Simulation summary

PBEsol on r2SCAN geometries gives vacancy-mediated tungsten diffusion in ZrSi2 [Cmcm] (Zr-site substitution with a V_Zr partner, c < a < b setting, rich conditions bounded by elemental references or zero vacancy formation energy, other phases neglected) (remark: the same calculation in r2SCAN missed its lab check; an upper bound; diffusion in real samples may be far faster) an activation energy of diffusion with equilibrium vacancies, Zr-rich of 8.17 eV and an activation energy of diffusion with equilibrium vacancies, Si-rich of 5.89 eV. r2SCAN gives substitutional W on a Ti site at the C54 TiSi2(001)/Ta-terminated WC-type TaN(0001) coincidence interface (substituting on the most open Ti site, one solute atom per 1.38 nm², matched at 7:19 surface cells, rotated by 4.2°, TaN strained by -1.2% and -1.8%, with a the shortest axis and c the longest) (remark: not checked against measurements; an idealized interface, with no sites tried inside the TaN; the host has moments that may be an artifact) an energy of the segregated solute minus that of the solute on a substitutional site in bulk TiSi2 of 0.10 eV. DD-PBE0 predicts that self-trapped holes (a peroxide at charge +2) in amorphous In-Zn oxide (In:Zn = 5:1) (on atoms within a few Å of an O site at the top of the valence band, originally bonded to Zn at 1.94 Å, In at 2.08 Å, In at 2.11 Å, Zn at 2.18 Å, Fermi level at the conduction band minimum, against the perfect film) (remark: a learned potential made the glass; not checked against measurements, and a related check on crystals missed; one site in one model) has an energy required to form the defect in charge state +2 of 1.29 eV. RPBE//r2SCAN+rVV10 gives the removal of one surface atom as GeO(g) on Si0.5Ge0.5(100) with the buckled-dimer p(2×2) reconstruction, originally bare, with an adsorbed O density of 13.1 atoms nm⁻² (1.23 nm² surface cell) (remark: not checked against measurements; a rebuilt layer, which a real surface needn't reach; an upper bound; one random arrangement of the alloy) a ΔE_removal at the most favorable site found, with any ligands drawn from the surface of 4.06 eV. LAK on r2SCAN geometries predicts that an O atom (bonded to 3 In at 2.13 to 2.17 Å) in non-crystalline In-Zn oxide of metal composition In:Zn = 2:1 (quenched structure 5, no defects) (remark: such values missed their lab check; a learned potential made the glass) has a ¹⁷O C_Q of 4.16 MHz. PBEsol ΔSCF on r2SCAN+rVV10 geometries gives a surface O atom (bonded to 2 Ti, and to Al of the adsorbate; level with the adsorbate-free surface's top heavy atom; one of 2 alike) beside the adsorbed product of the step AlMe3 → AlMe2* + Me* on bare rutile TiO2(110) (coverage 0.87 per nm²) (remark: its lab check passed, but had no case like this; the product may have lower forms) an O 1s core-level binding energy (CLBE, from the surface's pre-adsorption vacuum level, aligned to one measured peak) of 535.92 eV and a binding energy offset of the oxygen 1s photoemission peak from the substrate's own peak of -0.19 eV. DD-PBE0 on HSE06 geometries gives the yttrium–lanthanum complex (YHf–LaHf) in hafnon (HfSiO4) (charge 0, spin 1, about C1 symmetry, nucleus: La with 8 O at 2.29 to 2.48 Å, part of the defect, 4.84 Å from the atom with the most spin) (remark: the defect's images may have set the spin's place) a local spin population from Voronoi analysis of 0.017 electrons. r2SCAN predicts that the germanium–carbon complex (GeAl–CO) in sapphire (Al2O3) (q = +1, point group C1) has a bond length r(C–Ge) in the defect centre of 1.859 angstrom and a total magnetic moment (spin contribution) of 2 μB. optB88-vdW//rev-vdW-DF2 gives cyclo[CH(SiH2)CHCHCHCH] in the adsorbed state on the (210) facet of HfSi terminated by silicon (Miller indices for b < c < a) (remark: the same calculation in rev-vdW-DF2 missed its lab check) a ΔE_f (vs. SiH4(g), CH4(g), H2(g)) of 4.51 eV. ωB97X-D3(BJ) gives the pre-reaction complex of the gas-phase protolysis SiHCl(OH)2 + H2O → SiH(OH)3 + HCl (spin-zero state) a Si-Cl bond length (bond that breaks during the reaction) of 2.05 angstrom, a MBO of the Si–Cl bond that breaks in the reaction of 1.14, a H-O bond length (bond that breaks during the reaction) of 0.97 angstrom, a MBO of the H–O bond that breaks in the reaction of 0.98, a silicon–oxygen distance for the bond that the reaction forms of 3.42 angstrom and a Mayer bond order of the Si–O bond formed in the reaction of 0.02. PBEsol on HSE06 geometries predicts that a chromium substitutional on tin (CrSn) in rutile SnO2 (charge 0, spin 1, about D2h symmetry, nucleus: O with 1 Cr at 1.93 Å and 2 Sn at 2.11 Å, 1.93 Å from the atom with the most spin, mean of 2 alike) has an a_iso(¹⁷O) of 3.75 MHz, an anisotropic ¹⁷O hyperfine coupling constant b (A∥ = a + 2b) of 2.73 MHz, a ¹⁷O quadrupolar coupling constant C_Q of 4.50 MHz and a local spin population from Voronoi analysis of -0.035 electrons. r2SCAN-D4/SMD//B3LYP-D4 predicts that low-k OSG hydrolysis in water with NH3 assisting (cluster Si(OH)2F-CH3, Si-C bond broken) (associative attack at 1 molar etchant, with 3 more water molecules included explicitly) (remark: this method missed its lab check) has an activation free energy at 25 °C (largest rise from the reactants or any earlier minimum) of 136.5 kJ mol⁻¹ and a lg(k/s⁻¹) per bond from Eyring theory at 25 °C and c(etchant) = 1 mol/L of -11.1. HSE06 predicts that Os on Hf's site in monoclinic HfO2 [P21/c] (charge +2, spin 1, about C1 symmetry, nucleus: O with 1 Os at 2.09 Å, 3 Hf at 2.22 to 2.30 Å and 2 O at 2.38 to 2.39 Å, 2.09 Å from the atom with the most spin) has an a_iso(¹⁷O) of 1.36 MHz, an anisotropic ¹⁷O hyperfine coupling constant b (A∥ = a + 2b) of 3.60 MHz, a ¹⁷O quadrupolar coupling constant C_Q of -6.56 MHz, an EFG asymmetry parameter η of 0.11, a local spin population from Voronoi analysis of 0.000 electrons and a spin-up minus spin-down s occupation in the atom's PAW sphere of -0.001 electrons. HSE06 gives an O vacancy with added S near the interface of amorphous SiO2 on amorphous InGaZnO4 (3.3 Å into the amorphous InGaZnO4 from interface 1) (remark: one site in one model; one charge is only metastable; the glass itself may hold the carrier; the passivant doesn't stay bonded at the defect; includes a wider rearrangement of the stack; an unsure charge correction; this method missed its lab check) a Fermi level above the amorphous InGaZnO4 VBM at which charge states +6 and +5 have equal formation energy of 3.51 eV. rev-vdW-DF2 gives the reaction CH2C* → CH2* + C* on Rh(100) (remark: not checked against measurements) a reaction energy for separately adsorbed reactants and products of -0.23 eV. harmonic transition-state theory on r2SCAN+rVV10//rev-vdW-DF2 gives the reaction Ir(C2H4)2(Cp)* → Ir(C2H4)2* + (Cp)* on Ir(211) precovered with 7.7 NH per nm² (surface cell area 1.82 nm²) (remark: the same calculation in rev-vdW-DF2 missed its lab check on clean surfaces' barriers; may be too fast, as any rise to the separated fragments isn't counted) a log10 of the unblocked reaction probability per gas-surface encounter at 300 °C (no blocking by the layer) of 0.0. rev-vdW-DF2//r2SCAN+rVV10 gives the etch step CH2F2(g) → CH2F (on 1 O and 1 Zr) + F (on 2 Zr), with the surface's Zr-O parted (CH2F2 breaking its C-F bond) on m-ZrO2(001), clean surface (1.07 nm² surface cell) (remark: not checked against measurements; the surface is metastable, as it has a lower form) an activation energy from the adsorbed state of 1.06 eV, a transition-state energy relative to the separated reactants of 0.47 eV and a reverse reaction barrier of 3.48 eV. optB88-vdW//rev-vdW-DF2 gives the reaction H2* + Br* → HBr* + H* on Si/Ti-terminated C54-TiSi2(131) (axes a < b < c) (remark: not checked against measurements) a reaction energy for separately adsorbed reactants and products of 1.64 eV. rev-vdW-DF2 gives Sb on one Si site 4.5 Å below the Si-terminated hexagonal MoSi2(10-11) surface (remark: this method missed its lab check on pure metals) a substitution energy of Sb for Si (Sb referenced to gas-phase SbH3 minus 3/2 H2, Si to solid Si) of 0.63 eV. r2SCAN molecular dynamics gives the recoil ejection of Ga(OH) from the surface of GaN(0001) with every top Ga capped, three quarters by OH and one quarter by H2O (1.05 nm² cell, 0 K, one simulation of a 11.01 eV kick along the outward normal to the whole Ga(OH) unit, which is anchored by 3 Ga-N bonds and whose Ga sits 2.34 Å below the top atom) a force on Ga(OH) at 11.8 fs (positive back toward the surface) of 4.78 eV/Å, a force on Ga(OH) at 22.3 fs (positive back toward the surface) of 5.90 eV/Å, a force on Ga(OH) at 37.3 fs (positive back toward the surface) of 5.45 eV/Å, a force on Ga(OH) at 56.8 fs (positive back toward the surface) of 1.99 eV/Å, a force on Ga(OH) at 82.3 fs (positive back toward the surface) of 0.93 eV/Å and a force on Ga(OH) at 112.3 fs (positive back toward the surface) of 1.09 eV/Å. PBEsol predicts that the vacancy–sulfur complex (VO–SO) in bixbyite Y2O3 (in the most stable geometry along its diffusion pathway) (remark: a rival form or path lies close; not checked against measurements) has a lowest principal elastic dipole moment at charge +2 and E_F = E_v (positive sign: defect expands the lattice) of 1.9 eV, an intermediate principal component of the defect elastic dipole in charge state +2, Fermi energy at the valence-band maximum, positive for a defect that expands the host of 10.9 eV and a largest principal value of the elastic dipole tensor in charge state +2 with the Fermi level at the VBM (positive for lattice expansion) of 16.2 eV. r2SCAN+rVV10 predicts that the removal of one surface atom as GaCl(g) on initially bare GaAs(110), after adsorbing 0.7 HCl per nm² (1.35 nm² cell) (remark: not checked against measurements; an upper bound) has a ΔE_removal at the most favorable site found, with any ligands drawn from the surface of 2.87 eV. LAK on r2SCAN geometries gives InAlP2 (P-4m2) with C replacing 6.25% of the P atoms, i.e. 1.4×10²¹ C atoms per cm³ (periodically doped ordered alloy, neutral impurities, r2SCAN cell parameters from before doping, excluding SOC) (remark: not checked against measurements) a number of mobile holes per impurity atom of 1. HSE06 ΔSCF on r2SCAN+rVV10 geometries predicts that a C atom (in a molecule with no bond to the surface; bonded to 3 H and C; one of 2 alike) of intact adsorbed Hf(MeCp)2Me(OMe) on β-Si3N4(0001) with 6.0 NH2 and 6.0 NH per nm² (coverage 0.67 per nm²) (remark: its lab check passed, but had no case like this) has a C 1s core-level binding energy (CLBE, from the surface's pre-adsorption vacuum level, aligned to one measured peak) of 289.17 eV.